DFT results

wurtzite AlN (P63mc), Hf on Al's site next to Zr on Al's site, charge -1, spin 1/2, about Cs symmetry, nucleus: Al with 4 N at 1.80 to 1.92 Å, 3.22 Å from the atom with the most spin, mean of 2 alike; PBEsol on HSE06 geometries; e²qQ/h of ²⁷Al -4.55 MHz; spin-up minus spin-down electron count in the atom's Voronoi cell 0.008 electrons
sapphire (Al2O3), tantalum incorporated on the aluminum sublattice (Ta_Al), charge -3, spin 1/2, about C1 symmetry, nucleus: Al with 6 O at 1.72 to 2.02 Å, 3.5 Å from the atom with the most spin; DD-PBE0 on HSE06 geometries (remark: this charge is never the stable one); e²qQ/h of ²⁷Al -10.6 MHz; spin-up minus spin-down electron count in the atom's Voronoi cell 0.002 electrons